First-principles data

At the r²SCAN level, the (100) facet of AgPdSrAs2 in No. 129 (thickness t = 6.6 Å) shows a surface energy σ of 0.9 J/m².
At the r²SCAN level, the (10-10) facet of Co3RuLa2 in No. 194 (thickness t = 4.4 Å) (remark: doubtful) shows a surface energy σ of 0.7 J/m².
At the LDA level, the (010) surface of Y2NiGe6 in Amm2 (7.9 Å film) (remark: doubtful: it includes the strain energy of another functional's geometry) shows a surface energy σ of 1.3 J/m².
According to HSE, the (110) facet of half-Heusler SnCoTa (thickness t = 8.3 Å) (remark: doubtful: it includes the strain energy of another functional's geometry) has a surface energy σ of 2.5 J/m².
At the r2SCAN+SOC level, the (11-20) facet of Pt2RhRu5 in No. 156 (thickness t = 5.4 Å) (remark: doubtful: it includes the strain energy of another functional's geometry) shows a surface energy σ of 3.0 J/m².
At the OFR2 level, the (010) facet of AlZn5Sr6 in No. 65 (thickness t = 16.2 Å) (remark: doubtful: it includes the strain energy of another functional's geometry) shows a surface energy σ of 0.6 J/m².
At the GGA-PBEsol level, the (001) facet of Ba4SiCl4 in No. 12 (thickness t = 9.7 Å) shows a surface energy σ of 0.1 J/m².
According to r²SCAN, the (100) facet of GaIr2CaSi in No. 129 (thickness t = 4.1 Å) has a surface energy σ of 1.6 J/m².
According to GGA-PBEsol, the (101) facet of Ga3NbTi4 in No. 140 (thickness t = 11.2 Å) has a surface energy σ of 2.1 J/m².
At the PET-MAD-S 1.6 (machine-learned potential) level, the (101) facet of WTi2Si2 in No. 127 (thickness t = 10.6 Å) shows a surface energy σ of 2.8 J/m².
According to HSE, the (100) facet of Cs2GeI4 in No. 139 (thickness t = 11.6 Å) has a surface energy σ of 0.1 J/m².
At the HSE level, the (010) surface of IrSi in P21/c (6.8 Å film) (remark: doubtful: it includes the strain energy of another functional's geometry) shows a surface energy σ of 2.2 J/m².
At the r²SCAN level, the (10-10) surface of Sc4RhPd2Ga in R-3m (4.0 Å film) shows a surface energy σ of 1.5 J/m².
At the HSE level, the (110) facet of Co2Ir3W in No. 12 (thickness t = 7.6 Å) (remark: doubtful: it includes the strain energy of another functional's geometry) shows a surface energy σ of 2.8 J/m².
At the PET-OMat-S (machine-learned potential) level, the (110) facet of Al2Co5Ti3 in No. 123 (thickness t = 6.2 Å) shows a surface energy σ of 1.9 J/m².
According to GGA-PBEsol, the (100) facet of Ni5Pd2Fe in No. 139 (thickness t = 7.3 Å) has a surface energy σ of 2.3 J/m².
According to GGA-PBEsol, the (110) surface of B2 ScAg in Pm-3m (12.0 Å film) has a surface energy σ of 1.3 J/m².
According to vdW-DF-cx, the (11-20) facet of ZrHf2N2 in No. 160 (thickness t = 9.6 Å) (remark: doubtful: it includes the strain energy of another functional's geometry) has a surface energy σ of 2.7 J/m².
According to HSE, the (100) surface of CaMgSi2P4 in I-4 (6.3 Å film) (remark: doubtful: it includes the strain energy of another functional's geometry) has a surface energy σ of 0.9 J/m².
At the r²SCAN level, the (100) facet of IrCaP in No. 109 (thickness t = 8.3 Å) shows a surface energy σ of 1.2 J/m².
At the SevenNet-l3i5 (machine-learned potential) level, the (001) facet of Mo3WNbTa in No. 11 (thickness t = 8.5 Å) shows a surface energy σ of 3.2 J/m².
At the GGA-PBEsol level, the (100) surface of MgZn2Se3 in I-4m2 (6.1 Å film) shows a surface energy σ of 0.5 J/m².
At the LDA level, the (11-20) facet of Y2TeSe in No. 194 (thickness t = 10.2 Å) (remark: doubtful: it includes the strain energy of another functional's geometry) shows a surface energy σ of 1.1 J/m².
According to LDA, the (10-11) facet of D019 Ir3W (thickness t = 16.1 Å) (remark: doubtful: it includes the strain energy of another functional's geometry) has a surface energy σ of 4.2 J/m².
At the LDA level, the (110) facet of Zn3Au2Rh in No. 123 (thickness t = 4.3 Å) (remark: doubtful: it includes the strain energy of another functional's geometry) shows a surface energy σ of 1.9 J/m².
At the EAM (force field) level, the (10-11) surface of MoPd4 in R-3m (9.5 Å film) shows a surface energy σ of 1.8 J/m².
At the r2SCAN+rVV10 level, the (110) surface of TiW8 in I4/mmm (13.4 Å film) (remark: doubtful: it includes the strain energy of another functional's geometry) shows a surface energy σ of 3.8 J/m².
According to MACE-MPA-0 (machine-learned potential), the (100) facet of AlGa3Ba in No. 107 (thickness t = 9.1 Å) has a surface energy σ of 0.6 J/m².
At the PET-MAD-S 1.6 (machine-learned potential) level, the (100) facet of InPd2Ti2 in No. 127 (thickness t = 14.7 Å) shows a surface energy σ of 1.8 J/m².
At the r²SCAN level, the (010) facet of Ge3O4 in No. 55 (thickness t = 8.4 Å) shows a surface energy σ of 0.4 J/m².
At the LDA level, the (100) surface of AgInSn3 in C2/m (9.2 Å film) (remark: doubtful: it includes the strain energy of another functional's geometry) shows a surface energy σ of 0.5 J/m².
According to HSE, the (100) surface of YZn2Ga2 in P4/nmm (8.1 Å film) (remark: doubtful: it includes the strain energy of another functional's geometry) has a surface energy σ of 1.2 J/m².